Task: estimate the DFT-LDA result for Ba2ZrTiO6 (Fm-3m).
Answer: static dielectric constant 76.5

Task: estimate the GGA-PBEsol result for rutile TiO2 (remark: doubtful).
Answer: static dielectric constant 441.2
In experiments on TiO2 (P42/mnm), the static permittivity is 100 (rutile, 298 K).

Task: estimate the GGA-PBE result for ordered Sc0.5In0.5N (R-3m) (-1.2% [1-100] uniaxial strain).
Answer: static dielectric constant 47.3

Q: What does GGA-PBEsol give for wurtzite AlN (P63mc) (+1.5% biaxial strain in the (0001) plane, other dimensions held)?
A: The static dielectric constant is 9.1.
In the lab, unstrained AlN (wurtzite, P63mc) shows a static permittivity of 8.5 (300 K).

Task: estimate the GGA-PBEsol result for Ba2TiSnO6 (Fm-3m).
Answer: static dielectric constant 31.1

Q: What does r²SCAN give for willemite-II Si3N4 (I-43d)?
A: The static dielectric constant is 8.9.
In experiments on Si3N4 (phase not stated), the static permittivity is 7 (298 K).

Task: estimate the GGA-PBEsol result for HfGeO4 (Cmmm) (-1.6% equibiaxial strain in (010)).
Answer: static dielectric constant 20.3

Task: estimate the GGA-PBEsol result for HfO2 (P42/nmc) (under +1.5% shear between [001] and [100]).
Answer: static dielectric constant 59.4
Experimentally, unstrained HfO2 (phase not stated) has a static permittivity of 25 (bulk value).

Q: What does GGA-PBEsol give for InGaAlP3 (Imm2) (+3% (001) biaxial strain, out-of-plane dimension fixed) (remark: doubtful)?
A: The static dielectric constant is 13.4.

Task: estimate the GGA-PBEsol result for Cs2O6IBr (Cm).
Answer: static dielectric constant 6.7

Q: What does GGA-PBEsol give for Na2ZnSe2 (Ibam)?
A: The static dielectric constant is 11.8.

Task: estimate the GGA-PBEsol result for stannite CuZn2GaS4 (-1% [001] uniaxial strain) (remark: doubtful).
Answer: static dielectric constant 9.8

Q: What does GGA-PBE give for CaPbTi2O6 (P4mm) (at 5 GPa)?
A: The static dielectric constant is 165.6.
When Ca0.50Pb0.50TiO3 (alloy) is measured, the static permittivity is 525 (298 K, approximate, ~80 nm thick polycrystalline film).

Task: estimate the GGA-PBE result for LaAgO2 (P63/mmc) (at a pressure of 10 GPa).
Answer: static dielectric constant 10.5

Q: What does GGA-PBEsol give for delafossite ScCuO2 (R-3m)?
A: The static dielectric constant is 13.5.

Task: estimate the r²SCAN result for GeSiO4 (P2) (-1% uniaxial strain along [001]).
Answer: static dielectric constant 5.2